DFT results

* OH-terminated a-Al2O3, reconstructed, then dosed with HF at 0.9 nm⁻², recoil ejection of F from the surface, T = 0 K, cell area A = 1.11 nm², E_recoil = 8.697 eV, outward and ⊥ surface, F bound to 1 surface Al, height −0.72 Å relative to the topmost atom, single trajectory: r2SCAN molecular dynamics (remark: a learned potential made the glass) outward normal displacement of F at t = 5.89 fs 0.54 Å, outward normal displacement of F at t = 12.51 fs 1.07 Å, outward normal displacement of F at t = 18.81 fs 1.51 Å, outward normal displacement of F at t = 27.42 fs 2.03 Å, outward normal displacement of F at t = 37.92 fs 2.57 Å, outward normal displacement of F at t = 48.42 fs 3.04 Å
* initially clean Mo(100) surface with F at a coverage of 20.2 × 10¹⁴ cm⁻², recoil ejection of F from the surface, 0.79 nm² slab at 0 K, outermost F with 1 bond to substrate Mo, launched at 6.081 eV along the outward normal, single run: r2SCAN molecular dynamics outward normal displacement of F at t = 7.1 fs 0.54 Å, outward normal displacement of F at t = 15.41 fs 1.06 Å, outward normal displacement of F at t = 25.5 fs 1.57 Å, outward normal displacement of F at t = 37.41 fs 2.06 Å, outward normal displacement of F at t = 50.8 fs 2.54 Å